Simulation summary

r2SCAN-D4//ωB97X-D3(BJ) gives gaseous Ta(NEt)I3 (name: (ethylimido)triiodotantalum) (remark: not checked against measurements) a vertical ionization energy of 8.53 eV, an adiabatic ionization energy of 8.45 eV and an AEA of 1.57 eV.
ωB97M-V//ωB97X-D3(BJ) predicts that the gas-phase dissociation of the weakly bound complex CF₃SO₃H⁻ into CF₂SO₂OH and F⁻ (parent molecule: trifluoromethanesulfonic acid) (remark: not checked against measurements) has a D(0 K) of 3.59 eV.
PBEsol predicts that a 3-atom Pt cluster on bare TiN(100) (unreacted with the surface) (remark: the same calculation in r2SCAN+rVV10 missed its lab check) has an energy of the heaped or upright form less the flat-lying form of -0.48 eV.
r2SCAN + one-dimensional multiphonon theory with HSE06 coupling gives Pt substituting for Ga in wurtzite GaN (μ_tot(q = -1) = 2 μB, μ_tot(q = -2) = 1 μB) (remark: the carrier changes its orbital on the way; one charge would lose its carrier to a band; such values missed their lab check badly, and real capture can be far faster) a direct MPE electron capture cross section at room temperature (initial charge -1) of 5.2e-22 cm².
r²SCAN predicts that interstitial O at the (9 5̄ 4̄ 3̄)/(3̄ 8 5̄ 7̄) asymmetric grain boundary (77°) of hcp Ru (site ranked 3 of 116 by stability with a machine-learned interatomic potential (1 = most stable), 1.09 solute atoms/nm²) has a d_min(O-Ru) of 2.04 Å, a QTAIM (Bader) atomic charge of the O solute of -0.99 e and a Voronoi cell volume of the O solute of 13.2 Å3.
rev-vdW-DF2 gives MoCp(CO)2(NO) adsorbed on Mo(321) precovered with 1.8 (Cp) per nm² (simulation cell of 1.67 nm² in the surface plane) (remark: this method missed its lab check on clean surfaces; an adsorbed state may be short-lived; it may split as it lands) a ΔE_ads relative to the clean surface (positive = weaker adsorption) of 0.69 eV.
r2SCAN+rVV10 predicts that a vacancy of Se beside a vacancy of Se across the layer in free-standing monolayer SnSe (puckered) (remark: such values missed their lab check) has a transition level ε(−1/0) measured from the VBM of 0.93 eV, a transition level ε(−1/0) measured down from the CBM of 0.46 eV and an ε(0/-1) vs. vacuum of -3.72 eV.
r2SCAN+rVV10 predicts that one Cd atom on free-standing graphene with a divacancy whose 4 rim atoms are replaced by O (where it lands) has a Bader charge of Cd of 0.05 e, a μ_Cd (Hirshfeld) of 0.00 μ_B, a total magnetic moment of 0 μ_B and a nearest-neighbour Cd–O distance of 3.43 Å.